Computed values

Formula & Space group & System & Theory & Remark & Work function Φ [eV] & lab value \\
\hline
ordered Hf0.75Ti0.25Te2 & - & substitutional arsenic impurity at the tellurium site (As_Te) (next to 3 Hf) in a sheet, 1-in-24 replacement & DFT-PBEsol & - & 4.87 & - \\
V5Al2 & C2/m & (100) face, 4.6 Å thick film & DFT-r2SCAN & - & 3.81 & - \\
α-B & - & (10-11) face, 8.0 Å thick film & DFT-r2SCAN & - & 4.80 & B (phase not stated): work function = 4.5 eV (photoelectric) \\
SrLa2Ag & P4mm & (110) surface, 5.3 Å film & r2SCAN+D3(BJ)-ATM+SOC & - & 2.55 & - \\
ScTiP & P4/nmm & (100) surface, 13.0 Å film & rev-vdW-DF2 & - & 3.92 & - \\
HfMoSi4 & P4/mmm & (110) face, 9.1 Å thick film & DFT-PBEsol & - & 4.24 & - \\
Ir3Rh & - & (0001)-oriented film, thickness: approx. 11 Å & DFT-PBEsol & - & 5.65 & - \\
UReB4 & Cmmm & (010) face, 13.9 Å thick film & DFT-PBEsol & - & 3.19 & - \\
Mg4YPt5 & P4/mmm & (101) surface, 9.8 Å film & DFT-PBEsol & - & 3.91 & - \\
HfTaCN & R-3m & (11-20) face, 6.3 Å thick film & DFT-PBEsol & - & 3.78 & - \\
Fe3Ir8 & - & (100)-oriented film, slab thickness ca. 8 Å, Miller indices {510} in the underlying cubic lattice, Rh substitution at the outermost Ir positions & DFT-r2SCAN & doubtful & 4.86 & - \\
Co2PdNi2 & - & (10-11)-oriented film, slab thickness of about 9 Å, surface indexed in the ordered cell & DFT-PBEsol & - & 4.80 & - \\
Sr2CaGa2Ge2 & Immm & (010) face, 11.6 Å thick film & r2SCAN+SOC & - & 3.46 & - \\
YTi2Rh2 & I4/mmm & (100) face, 6.3 Å thick film & r2SCAN+SOC & - & 3.83 & - \\
Ni2AgCuAl6 & P3m1 & (11-20) face, 8.2 Å thick film & DFT-HSE06 & - & 4.62 & - \\
AuAg4Sn & - & (010)-oriented film, slab thickness of about 9 Å, surface indexed in the ordered cell & PBEsol+D3 & - & 4.41 & - \\
LaFe2Si & R-3m & (11-20) surface, 6.1 Å film & DFT-HSE06 & - & 3.67 & - \\
VPt4 & I4/m & (110) face, 13.0 Å thick film & rMS-RPBEl & - & 4.92 & - \\
V2RhGa & I4/mmm & (100) face, 6.2 Å thick film & DFT-r2SCAN & - & 4.58 & - \\
CePt & Cmcm & (110) face, 3.6 Å thick film & DFT-r2SCAN & - & 2.21 & - \\
Ba2Rh & P42/mnm & (101) face, 7.7 Å thick film & MS-PBEl & - & 1.85 & - \\
CoNiCu6 & P3m1 & (11-20) surface, 3.7 Å film & DFT-r2SCAN & - & 4.45 & - \\
Fe2CoNi & Pmmm & (110) face, 6.1 Å thick film & DFT-PBEsol & - & 5.02 & - \\
K2PdTe2 & Immm & (100) surface, 12.0 Å film & DFT-HSE06 & doubtful & 3.44 & - \\
Cu3Au-type Mn3Sb & - & (111) face, 4.3 Å thick film & DFT (LDA) & - & 4.33 & - \\
Ag3O4 & - & (010)-oriented film, about 9 Å thick, with sulfur in place of the outermost oxygen & PBEsol+D3(BJ) & - & 5.75 & - \\
La2Ir2Ni & Immm & (100) surface, 4.3 Å film & r2SCAN+rVV10 & - & 2.75 & - \\
TiAu4 & I4/m & (100) face, 9.7 Å thick film & DFT-HSE06 & - & 5.02 & - \\
TaVMoC2 & R3m & (11-20) surface, 9.1 Å film & DFT-r2SCAN & - & 3.85 & - \\
TaRh & P4/mmm & (101) face, 13.7 Å thick film & DFT-r2SCAN & - & 4.44 & - \\
NdRu2Ge2 & I4/mmm & (100) face, 4.2 Å thick film & DFT-PBEsol & - & 4.31 & - \\
AuAsTe & - & (010)-oriented film, ~8 Å thick, indexed on the ordered crystal's axes, outermost As replaced by Bi & DFT-r2SCAN & - & 4.34 & - \\